Simulation summary

PtHg2GaPb2 (space group R-3m), neutral Pt-on-Ga antisite, 24-atom cell, from the pure elements by DFT (LDA) (remark: doubtful: it includes the strain energy of another functional's geometry) => defect formation enthalpy ΔH_f 0.2 eV
Pt₃NiAl₄ (space group R3, #146), neutral B interstitial defect, -0.5% biaxial strain in the (0001) plane (cubic {111}), 32-atom supercell, referenced to the pure elements by DFT-PBEsol => defect formation enthalpy ΔH_f 2.1 eV
WC-type niobium(III) nitride, neutral Nb vacancy, biaxially strained by -0.5% in the (0001) plane, supercell of 36 atoms, niobium-rich by DFT (r2SCAN) => defect formation enthalpy ΔH_f 3.8 eV
InGa₂P₃ (space group P6₃mc, #186), neutral P vacancy (next to 1 Ga and 3 In), 36-atom supercell, elemental reference states by DFT-PBEsol => defect formation enthalpy ΔH_f 2.0 eV
CaMg2 (space group P63/mmc), neutral Mg vacancy (12-fold site), 36-atom cell, Mg-rich by DFT (LDA) (remark: doubtful: it includes the strain energy of another functional's geometry) => defect formation enthalpy ΔH_f 1.0 eV
Zr₂Ta₃ (space group R3̄m, #166), neutral Ta vacancy (14-fold site), 35-site supercell, μ_Zr at the Zr-rich limit by PET-OMat-S (machine-learned potential) => defect formation enthalpy ΔH_f 1.7 eV
Ga₅AlP₆ (space group P3m1, #156), neutral P antisite on the Ga site (site 2 of 5), 36-atom supercell, elemental reference states by PBE+D3(BJ) (remark: doubtful: it includes the strain energy of another functional's geometry) => defect formation enthalpy ΔH_f 2.6 eV
Be2Ir4GaAl (space group R-3m), neutral Ir vacancy (next to 1 Al, 4 Be and 3 Ga), 32-atom cell, from the pure elements by DFT (r2SCAN) => defect formation enthalpy ΔH_f 2.1 eV